PET-OMat-S (machine-learned potential) run on Sc₂Ni₃Rh₃B₄ (Cmmm, #65) (remark: doubtful: the cell and its end members may not have kept one structure) finished: alloy formation enthalpy from the P6/mmm parent compounds ScRh₃B₂ and ScNi₃B₂ = 28.93 meV atom⁻¹